- α-cristobalite SiO$_{2}$(101) with a single-silanol density of 4.9 nm⁻², band of the antisymmetric Ga-C stretch of CH3 bonded to Ga (2 modes per cell) at the reacting site after the step Hf-O-H* + GaMe3 → Hf-O-GaMe2* + CH4 (earlier: HfCl4 binds at O-H and loses Cl as HCl, then H2O replaces the grafted group's Cl with OH, releasing HCl (three times)), cell area 1.6 nm²: rev-vdW-DF2 (remark: such values missed their lab check in r2SCAN+rVV10; the product may have lower forms; less sure, as it couples to atoms that were held) intensity-weighted mean harmonic frequency 592 cm^-1